Relaxed structures from a DFT study of CO adsorbed on bare β-Si3N4(10-10)

They can include metastable forms and reference structures, such as a clean host or a free molecule. Learned potentials proposed many of the starting structures, and made any amorphous part.

A slab (CH12N48OSi36), relaxed in r2SCAN+rVV10 with the first 48 atoms held:
98
Lattice="11.5584 0 0 -1.5723 11.451 0 0 0 23" pbc="T T F"
H 10.957 0.417 5
H 8.768 2.325 5
H 6.58 4.234 5
H 4.391 6.143 5
H 2.203 8.051 5
H 0.014 9.96 5
H 4.838 0.961 6.159
H 2.649 2.869 6.159
H 0.461 4.778 6.159
H 9.831 6.686 6.159
H 7.642 8.595 6.159
H 5.454 10.504 6.159
Si 10.872 0.317 6.477
Si 8.683 2.225 6.477
Si 6.495 4.134 6.477
Si 4.306 6.042 6.477
Si 2.118 7.951 6.477
Si -0.071 9.859 6.477
N 5.232 0.477 6.955
N 9.247 0.663 6.975
N 3.044 2.386 6.955
N 7.058 2.571 6.975
N 0.855 4.294 6.955
N 4.87 4.48 6.975
N 10.225 6.203 6.955
N 2.681 6.388 6.975
N 8.037 8.111 6.955
N 0.493 8.297 6.975
N 5.848 10.02 6.955
N 9.863 10.205 6.975
N 0.355 1.511 7.179
N 9.725 3.42 7.179
N 7.536 5.328 7.179
N 5.348 7.237 7.179
N 3.159 9.145 7.179
N 0.971 11.054 7.179
Si 1.998 1.187 7.629
Si -0.191 3.095 7.629
Si 9.18 5.003 7.629
Si 6.991 6.912 7.629
Si 4.803 8.82 7.629
Si 2.614 10.729 7.629
Si 6.138 1.516 7.997
Si 3.95 3.425 7.997
Si 1.761 5.333 7.997
Si -0.427 7.242 7.997
Si 8.943 9.15 7.997
Si 6.754 11.059 7.997
N 7.265 0.594 8.925
N 5.063 2.514 8.926
N 2.903 4.437 8.937
N 0.678 6.312 8.926
N 10.057 8.226 8.925
N 7.89 10.166 8.937
N 2.734 10.838 9.346
N 2.148 1.291 9.369
N -0.054 3.184 9.361
N 7.084 7.035 9.362
N 4.912 8.959 9.37
N 9.097 4.889 9.474
Si 3.283 0.386 10.321
Si 1.194 2.411 10.343
Si 6.148 8.169 10.344
Si 3.862 9.965 10.324
Si 10.625 4.309 10.39
Si 8.315 6.321 10.391
Si 7.369 0.746 10.628
Si 5.208 2.628 10.629
Si 2.914 4.471 10.703
Si 0.743 6.47 10.712
Si 10.21 8.295 10.709
Si 7.933 10.172 10.702
Si 8.058 3.702 10.783
N 6.933 2.425 10.914
N 9.007 0.404 11.094
N 4.651 4.204 11.096
N 2.465 6.129 11.09
N 0.329 8.106 11.065
N 9.638 9.952 11.09
N 0.152 1.252 11.284
N 4.39 1.309 11.338
Si 10.099 1.615 11.267
N 9.57 3.17 11.318
N 7.327 5.126 11.322
Si 5.714 5.439 11.271
N 5.135 6.985 11.287
Si 3.502 7.386 11.253
Si -0.805 11.139 11.251
N 4.615 11.194 11.342
N 2.095 3.254 11.388
N -0.154 5.285 11.383
N 9.172 7.231 11.381
N 2.975 8.928 11.38
N 6.853 9.182 11.39
N 0.795 10.824 11.376
C 5.196 0.421 12.14
Si 1.254 9.156 12.223
O 5.024 0.226 13.3

A slab (H12N48Si36), relaxed in r2SCAN+rVV10 with the first 48 atoms held:
96
Lattice="11.5584 0 0 -1.5723 11.451 0 0 0 23" pbc="T T F"
H 10.957 0.417 5
H 8.768 2.325 5
H 6.58 4.234 5
H 4.391 6.143 5
H 2.203 8.051 5
H 0.014 9.96 5
H 4.838 0.961 6.159
H 2.649 2.869 6.159
H 0.461 4.778 6.159
H 9.831 6.686 6.159
H 7.642 8.595 6.159
H 5.454 10.504 6.159
Si 10.872 0.317 6.477
Si 8.683 2.225 6.477
Si 6.495 4.134 6.477
Si 4.306 6.042 6.477
Si 2.118 7.951 6.477
Si -0.071 9.859 6.477
N 5.232 0.477 6.955
N 9.247 0.663 6.975
N 3.044 2.386 6.955
N 7.058 2.571 6.975
N 0.855 4.294 6.955
N 4.87 4.48 6.975
N 10.225 6.203 6.955
N 2.681 6.388 6.975
N 8.037 8.111 6.955
N 0.493 8.297 6.975
N 5.848 10.02 6.955
N 9.863 10.205 6.975
N 0.355 1.511 7.179
N 9.725 3.42 7.179
N 7.536 5.328 7.179
N 5.348 7.237 7.179
N 3.159 9.145 7.179
N 0.971 11.054 7.179
Si 1.998 1.187 7.629
Si -0.191 3.095 7.629
Si 9.18 5.003 7.629
Si 6.991 6.912 7.629
Si 4.803 8.82 7.629
Si 2.614 10.729 7.629
Si 6.138 1.516 7.997
Si 3.95 3.425 7.997
Si 1.761 5.333 7.997
Si -0.427 7.242 7.997
Si 8.943 9.15 7.997
Si 6.754 11.059 7.997
N 7.273 0.601 8.919
N 5.069 2.525 8.919
N 2.904 4.435 8.943
N 0.678 6.313 8.931
N 10.058 8.226 8.93
N 7.887 10.165 8.943
N 2.665 10.759 9.326
N 2.156 1.255 9.378
N -0.021 3.194 9.36
N 7.089 7.067 9.362
N 4.873 8.961 9.379
N 9.11 4.904 9.475
Si 3.322 0.349 10.341
Si 1.208 2.379 10.335
Si 6.114 8.179 10.337
Si 3.82 10.001 10.344
Si 10.648 4.308 10.39
Si 8.31 6.344 10.392
Si 7.317 0.778 10.631
Si 5.247 2.581 10.632
Si 8.086 3.734 10.747
Si 2.94 4.44 10.707
Si 0.755 6.469 10.717
Si 10.208 8.307 10.713
Si 7.898 10.194 10.706
N 6.973 2.472 10.863
N 8.959 0.414 11.124
N 4.667 4.158 11.126
N 2.475 6.106 11.097
N 0.328 8.105 11.081
N 9.612 9.959 11.097
N 4.699 1.055 11.247
Si 3.505 7.376 11.242
Si -0.816 11.14 11.241
N 5.891 0.016 11.255
N 0.128 1.251 11.274
Si 10.072 1.616 11.278
N 9.585 3.183 11.306
N 7.339 5.142 11.312
Si 5.719 5.414 11.282
N 5.137 6.962 11.277
N 2.197 3.152 11.376
N -0.122 5.268 11.395
N 9.151 7.261 11.393
N 2.988 8.919 11.41
N 6.736 9.269 11.379
N 0.784 10.835 11.407
Si 1.259 9.162 12.245
